| compound | symmetry | system | method | result |
|---|---|---|---|---|
| MoN₃W₂ | Cm, No. 8 | substitutional vanadium on the Mo site, 1 in every 6 substituted | DFT-r2SCAN | substitution energy -2.2 eV |
| 2H-S₂V | P6₃/mmc, No. 194 | isolated sheet, 4 layers thick | LDA (VWN) | net magnetic moment 0.0 μB per atom |